DFT results

gallium(III) phosphide [F-43m, #216], in shear on (111) along [11-2], other stresses relaxed / RPBE (remark: the same calculation in r2SCAN missed its lab check; another distortion may set in much earlier) / theoretical shear strength at the first true-stress peak 7.10 GPa
monoclinic hafnium dioxide, Nb_Hf–Ca_Hf pair, charge -2, spin 1/2, about C1 symmetry, nucleus: Nb with 7 O at 1.95 to 2.27 Å, part of the defect and with the most spin / DD-PBE0 on HSE06 geometries (remark: transition-metal guests' couplings missed their lab check; the orbital term is left out, and may be large) / anisotropic hyperfine constant b of ⁹³Nb (A∥ = a + 2b) -101 MHz